According to DFT (r2SCAN), Au_Cd in zinc-blende CdS (remark: this charge state isn't settled) has a d_min(Au–S), q = +2 of 2.31 Å, a magnitude of the Au displacement from its lattice site for defect charge +2 of 1.12 Å, a d_min(Au–S), q = 0 of 2.36 Å, a magnitude of the Au displacement from its lattice site for defect charge 0 of 0.65 Å, a d_min(Au–S), q = -1 of 2.32 Å and a magnitude of the Au displacement from its lattice site for defect charge -1 of 1.02 Å.